r2SCAN gives CoSc3Si3 (C2/m, no. 12) (remark: the magnetic order is undecided) a net magnetic moment μ of 0.00 μB per atom.
r²SCAN+U gives Ti2VP3O12 (R3c, no. 161) a calculated band-gap energy of 0.58 eV.
DD-RSH-CAM with spin-orbit coupling predicts that TiBa2O4 (P21/c, no. 14) has a calculated band-gap energy of 7.24 eV.
r2SCAN gives MnCaC (P4/nmm, no. 129) a calculated band-gap energy of 0.00 eV.
r2SCAN predicts that ZrDy2S5 (Pnma, no. 62) has a K0 of 92 GPa.
derived from AMSET without the carriers' screening of phonons (r²SCAN's bands fitted to HSE06's, with spin-orbit coupling), and from the phonons' Boltzmann equation (r²SCAN+rVV10) gives LaTeCl (P4/nmm, no. 129) a peak p-type ZT at 600 K with the lattice thermal conductivity scaled from 300 K of 0.172.
HSE06 gives V3ScO9 (P21/m, no. 11) a net magnetic moment μ of 0.00 μB per atom.
HSE06+D3 gives InSeCl (Pmmn, no. 59) an enthalpy of formation of -0.91 eV atom⁻¹.
r2SCAN predicts that Al2Se3 (Cc, no. 9) has a K0 of 33 GPa.
Boltzmann equation in r²SCAN+rVV10, with Si's mass set to 107.2 gives SiTe (Cmc21, no. 36) (temperature: 300, mass of: Si, mass: 107.2) a relative coherence contribution to the lattice thermal conductivity at 300 K (BTE, r2SCAN, one element's mass changed) of 0.27 %, a four-phonon scattering fraction for heat-carrying modes at 300 K from the Boltzmann transport equation with r2SCAN and an altered atomic mass for one element of 10.8 %, a phonon mean free path at 50% cumulative lattice thermal conductivity at 300 K (BTE, r2SCAN, one element's mass changed) of 45.4 nm, a r2SCAN phonon thermal conductivity in the a direction at 300 K from Boltzmann transport theory with one element's mass artificially altered of 11.72 W/(m K), a b-direction κph at 300 K from the Peierls–Boltzmann equation at the r²SCAN level, with one element assigned a different atomic mass of 1.32 W/(m K) and a κph ∥ c (300 K, phonon BTE, DFT-r2SCAN, modified mass for one element) of 12.32 W/(m K).
r2SCAN gives Ni4Pr3Ge4 (Immm, no. 71) a blueshift of the highest-frequency Raman-active mode under 1% linear compression of 13.6 cm^-1.
HSE06 predicts that MgZnSi2P4 (I-4) has a calculated direct band gap of 2.02 eV, a calculated density of 2.80 g/cc and a decomposition energy ΔEd (compound minus competing phases) of 13 meV atom⁻¹.
r2SCAN gives Al4CdAs4S (R3m, no. 160) a r2SCAN high-frequency relative permittivity of 7.67.
r²SCAN+rVV10 predicts that Sb16Se3 (R-3m, no. 166) has a mean atomic volume of 29.8 A^3/atom.
r²SCANh gives Cs3IO5 (P4/nmm, no. 129) a calculated band-gap energy of 3.27 eV.
r2SCAN gives Ti4SiN2 (Cmcm) a spectral bandwidth of optical hyperbolicity of 0.00 eV, a CIELAB chroma C*ab of 8, a lightness L* of 77, a redness (a*) of 1, a color coordinate b* of 8 and a minimum principal-axis plasma energy ħω_p,min of 2.07 eV.